First-principles data

HSE06 run on Cd4SSe2Te (I-42m, #121) finished: lattice parameter a = 6.188 Å, lattice parameter c = 12.33 Å, calculated density = 5.398 g/cm³, mean NN distance = 2.620 Å, min. internuclear distance = 2.561 Å
PBEsol run on Al3Nb5(101) surface (I4/mcm, #140), film 11.3 angstroms in thickness finished: calculated electronic band gap = 0.00 eV
HSE06 run on Ni2PdPt(11-20) surface (R3m, #160), film 4.0 angstroms in thickness finished: mean density of states in a window of roughly ±0.2 eV centred on E_F = 0.332 states/eV per atom, degree of spin polarisation around E_F = -11.64 %, highest spin moment of any atom = 1.421 μB
HSE12 run on YbIr, (110) film, about 12 Å thick finished: mean density of states in a window of roughly ±0.2 eV centred on E_F = 0.710 states/eV per atom